With HSE06, we obtain for Mg on the Ag site in AgKSiF6 (No. 149) (sublattice concentration 1/6) (remark: doubtful: the result may have an error that comes from the set-up or the analysis) a maximum site-projected spin moment of 0.147 μB.

With r2SCAN, we obtain for Fe2Cs6O5 (No. 8) a maximum site-projected spin moment of 3.248 μB.

Calculations on the (001) surface of ferberite (WFeO4) (film thickness 9.8 Å) with BEEF-vdW yield a maximum site-projected spin moment of 3.567 μB.

With HSE06, we obtain for a neutral H interstitial in PbCoO6At (No. 149) (simulation box of 27 atoms) (remark: doubtful: differences from other cells or methods may come from unequal k-meshes, smearings or other settings) a maximum site-projected spin moment of 0.360 μB.